Calculated properties

K2CeMnO4 [P2/m]
functional: r2SCAN+U
E(VB) − E(VB−1) in the spin channel of the valence-band maximum: 0.00 eV

Ga2AlCrSe6 [C2/c]
functional: r2SCAN
E(VB) − E(VB−1) in the spin channel of the valence-band maximum: 0.00 eV

AcFePoO6 [P-31c]
functional: r2SCAN+U
E(VB) − E(VB−1) in the spin channel of the valence-band maximum: 0.00 eV

Sr3FeSbO7 [I4mm]
functional: r2SCAN+U
E(VB) − E(VB−1) in the spin channel of the valence-band maximum: 0.66 eV

Li₄MnH₆ [No. 229]
functional: r2SCAN
E(VB) − E(VB−1) in the spin channel of the valence-band maximum: 0.02 eV

Tl₂CuHgI₆ [No. 12]
functional: r2SCAN+rVV10
E(VB) − E(VB−1) in the spin channel of the valence-band maximum: 0.31 eV

K3BiPu2O9 [Cm]
functional: r2SCAN
E(VB) − E(VB−1) in the spin channel of the valence-band maximum: 0.07 eV

Na2InUCl8 [P2/m]
functional: r2SCAN+U
E(VB) − E(VB−1) in the spin channel of the valence-band maximum: 0.00 eV
depth of the opposite-spin valence-band top below the VBM: 2.81 eV